First-principles data

According to r²SCAN, W2ReRh3 in P2/c has a ΔEf of -0.20 eV/atom.

At the HSE06 with spin-orbit coupling level, Bi2MgTe4 in C2/m shows an offset of the lowest direct bandgap above the fundamental bandgap (HSE06 hybrid functional with spin–orbit interaction) of 0.04 eV and a spin–orbit lowering of the HSE06 gap Eg of 0.62 eV.

At the r2SCAN+U level, Cr2TiO5 in C2/c shows an average volume per atom of 10.2 Å^3/atom.

At the r²SCAN level, NbGa2Al in I-4m2 shows a calculated bandgap energy of 0.00 eV.